DFT results

monoclinic Sc<sub>3</sub>Zr<sub>2</sub>In<sub>4</sub> (C2/m, monoclinic) by r2SCAN -> plasma frequency 1.82 eV, rms Fermi velocity 2.30 ×10⁵ m/s, resistivity times mean free path 37.7 ×10⁻¹⁶ Ω m², lowest plasma frequency 1.41 eV, highest plasma frequency 2.42 eV, resistivity times mean free path along best axis 22.8 ×10⁻¹⁶ Ω m²
DyPt₄In₄ (P6₃/mmc) by r2SCAN -> plasma frequency 5.05 eV, rms Fermi velocity 7.35 ×10⁵ m/s, resistivity times mean free path 15.1 ×10⁻¹⁶ Ω m², lowest plasma frequency 2.52 eV, highest plasma frequency 5.92 eV, resistivity times mean free path along best axis 11.2 ×10⁻¹⁶ Ω m²
orthorhombic LaYRhCu (Amm2, orthorhombic) by r2SCAN -> plasma frequency 3.75 eV, rms Fermi velocity 3.92 ×10⁵ m/s, resistivity times mean free path 14.7 ×10⁻¹⁶ Ω m², lowest plasma frequency 2.96 eV, highest plasma frequency 4.16 eV, resistivity times mean free path along best axis 12.3 ×10⁻¹⁶ Ω m²
ZrTiCN (R3m) by r2SCAN -> plasma frequency 6.04 eV, rms Fermi velocity 7.24 ×10⁵ m/s, resistivity times mean free path 10.1 ×10⁻¹⁶ Ω m², lowest plasma frequency 5.99 eV, highest plasma frequency 6.16 eV, resistivity times mean free path along best axis 9.60 ×10⁻¹⁶ Ω m²
tetragonal Cu<sub>15</sub>Au<sub>4</sub>Ge (P4/mmm, tetragonal) by r2SCAN -> plasma frequency 6.98 eV, rms Fermi velocity 8.91 ×10⁵ m/s, resistivity times mean free path 9.60 ×10⁻¹⁶ Ω m², lowest plasma frequency 6.55 eV, highest plasma frequency 7.18 eV, resistivity times mean free path along best axis 9.02 ×10⁻¹⁶ Ω m²
tetragonal LaNi<sub>4</sub>Ge<sub>2</sub> (I4/mcm, tetragonal) by r2SCAN -> plasma frequency 3.34 eV, rms Fermi velocity 3.44 ×10⁵ m/s, resistivity times mean free path 15.9 ×10⁻¹⁶ Ω m², lowest plasma frequency 2.98 eV, highest plasma frequency 3.96 eV, resistivity times mean free path along best axis 11.7 ×10⁻¹⁶ Ω m²
monoclinic Au<sub>5</sub>In<sub>6</sub> (C2/m, monoclinic) by r2SCAN -> plasma frequency 5.62 eV, rms Fermi velocity 8.56 ×10⁵ m/s, resistivity times mean free path 14.3 ×10⁻¹⁶ Ω m², lowest plasma frequency 5.05 eV, highest plasma frequency 6.01 eV, resistivity times mean free path along best axis 12.9 ×10⁻¹⁶ Ω m²
orthorhombic Y<sub>2</sub>RuZn<sub>2</sub> (Immm, orthorhombic) by r2SCAN -> plasma frequency 3.12 eV, rms Fermi velocity 3.54 ×10⁵ m/s, resistivity times mean free path 19.3 ×10⁻¹⁶ Ω m², lowest plasma frequency 3.04 eV, highest plasma frequency 3.17 eV, resistivity times mean free path along best axis 18.0 ×10⁻¹⁶ Ω m²
tetragonal Ca<sub>2</sub>Zn<sub>3</sub>GaGe<sub>4</sub> (P-4m2, tetragonal) by r2SCAN -> plasma frequency 4.90 eV, rms Fermi velocity 9.97 ×10⁵ m/s, resistivity times mean free path 23.1 ×10⁻¹⁶ Ω m², lowest plasma frequency 0.97 eV, highest plasma frequency 5.96 eV, resistivity times mean free path along best axis 15.8 ×10⁻¹⁶ Ω m²
orthorhombic Ti<sub>2</sub>Ga<sub>3</sub>Al (Cmmm, orthorhombic) by r2SCAN -> plasma frequency 3.70 eV, rms Fermi velocity 4.77 ×10⁵ m/s, resistivity times mean free path 18.4 ×10⁻¹⁶ Ω m², lowest plasma frequency 3.08 eV, highest plasma frequency 4.19 eV, resistivity times mean free path along best axis 14.0 ×10⁻¹⁶ Ω m²
tetragonal Zr<sub>2</sub>Pd<sub>9</sub>Sn (P4/mmm, tetragonal) by r2SCAN -> plasma frequency 2.19 eV, rms Fermi velocity 4.00 ×10⁵ m/s, resistivity times mean free path 46.3 ×10⁻¹⁶ Ω m², lowest plasma frequency 1.27 eV, highest plasma frequency 2.52 eV, resistivity times mean free path along best axis 35.8 ×10⁻¹⁶ Ω m²
tetragonal MgPd<sub>2</sub>Al<sub>2</sub> (P4/mbm, tetragonal) by r2SCAN -> plasma frequency 5.05 eV, rms Fermi velocity 8.53 ×10⁵ m/s, resistivity times mean free path 17.5 ×10⁻¹⁶ Ω m², lowest plasma frequency 4.97 eV, highest plasma frequency 5.20 eV, resistivity times mean free path along best axis 15.2 ×10⁻¹⁶ Ω m²
tetragonal LiAcPt<sub>2</sub>In (I-4m2, tetragonal) by r2SCAN -> plasma frequency 4.36 eV, rms Fermi velocity 6.83 ×10⁵ m/s, resistivity times mean free path 18.3 ×10⁻¹⁶ Ω m², lowest plasma frequency 4.13 eV, highest plasma frequency 4.79 eV, resistivity times mean free path along best axis 16.0 ×10⁻¹⁶ Ω m²
Sc3Zn7Ga2 (R-3m) by r2SCAN -> plasma frequency 3.33 eV, rms Fermi velocity 3.36 ×10⁵ m/s, resistivity times mean free path 16.2 ×10⁻¹⁶ Ω m², lowest plasma frequency 3.31 eV, highest plasma frequency 3.35 eV, resistivity times mean free path along best axis 16.1 ×10⁻¹⁶ Ω m²
orthorhombic Sc<sub>5</sub>Pt<sub>2</sub>Au<sub>2</sub> (Cmce, orthorhombic) by r2SCAN -> plasma frequency 2.46 eV, rms Fermi velocity 2.46 ×10⁵ m/s, resistivity times mean free path 21.7 ×10⁻¹⁶ Ω m², lowest plasma frequency 2.13 eV, highest plasma frequency 2.76 eV, resistivity times mean free path along best axis 18.5 ×10⁻¹⁶ Ω m²
CuMn2S4 (Fd-3m) by r2SCAN -> plasma frequency 2.23 eV, rms Fermi velocity 2.89 ×10⁵ m/s, resistivity times mean free path 32.6 ×10⁻¹⁶ Ω m², spin polarisation of current 100 %